[optB88-vdW] tetragonal MoOCl₄ (space group I4, no. 79): bulk modulus = 18 GPa